With LAK on r²SCAN geometries, we obtain for a Zn atom (bonded to 4 O at 1.92 to 1.99 Å) in InGaZnO$_4$ quenched into the amorphous state at 270 K ps⁻¹ (quenched sample no. 7, free of defects) (remark: such values missed their lab check; a learned potential made the glass) a ⁶⁷Zn C_Q of 17.9 MHz.